crystal & symmetry & theory & electron band mass [mₑ] \\
\hline
triclinic In6AlGaSe6S2 & P1, triclinic & r2SCAN+D3(BJ) & 0.16 \\
ScInW2O8 & P-3m1 & LDA+U & 1.11 \\
Sn3SiO8 & P3 & r2SCAN-L & 0.50 \\
AlGa$_{4}$P$_{3}$As$_{2}$ & #22 & r2SCAN & 0.31 \\